DFT results

compound  system  method  remark  length of the shortest adsorbate-to-surface Cl-In bond [angstrom]  length of the shortest adsorbate-to-surface Zr-O bond [angstrom]  length of the shortest adsorbate-to-surface Zr-F bond [angstrom]  largest change in Zr-Cl bond length on adsorption [angstrom]
adsorbed ZrCl₄ on fluorinated bixbyite-phase In₂O₃(111) with a bridging F density of 3.4 nm⁻²  undissociated, 0.56 molecules/nm²  r²SCAN+rVV10  a bond of the surface opens  2.61  2.19  2.00  0.288